First-principles data

monoclinic Ti₄WGe₃ (No. 15) / vdW-DF-cx / electronic density of states near the Fermi level (within about 0.4 eV) 0.779 states/eV per atom
Rh3Cu5 (R-3m) / HSEsol / electronic density of states near the Fermi level (within about 0.4 eV) 0.600 states/eV per atom